DFT results

Calculations on the initial uptake of AlCl3 with no inhibitor on Cu(111) (clean) vs. a-SiO2 (4.1 OH nm⁻²) (p_precursor = 10 Pa) with transition-state theory on r2SCAN+rVV10 (no better than guessing on published processes) (remark: this method missed its lab check on sticking probabilities; first steps on ideal surfaces, not a film's selectivity; one patch of a glass that a learned potential made; the limits are for a further step that takes 1 s or no time; the reference surface relaxed to a lower form; the slab has a lower form; this approach missed its lab check on selectivity; uptake on Cu(111) may be too high; uptake on SiO2 may be too high) yield a lower bound on the base-10 logarithm of the uptake rate on Cu(111) relative to SiO2 at 250 °C of -1.7, a lower bound on the base-10 logarithm of the uptake rate on Cu(111) relative to SiO2 at 350 °C of -3.9, an upper limit of log10 of the uptake rate on Cu(111) over that on SiO2 at 250 °C of 0.0 and an upper limit of log10 of the uptake rate on Cu(111) over that on SiO2 at 350 °C of 0.0.